DFT results

Calculations on the band of the Si-O stretch of OH bonded to Si (mixed with the motion of the slab's own bonds; 3 modes per cell) at the reacting site after the step O-HfCl3* + O → O-HfOCl2* + Cl (earlier: HfCl4 binds at O-H and loses Cl as HCl) on α-cristobalite SiO$_2$(101) surface with 4.9 single silanol groups per nm² (lateral cell size 1.6 nm²) with r2SCAN+rVV10 (remark: such values missed their lab check in r2SCAN+rVV10; the product may have lower forms) yield a harmonic vibrational frequency of the band's lowest mode of 978 cm^-1 and an ω$_{harm}$ (highest mode of the band) of 999 cm^-1.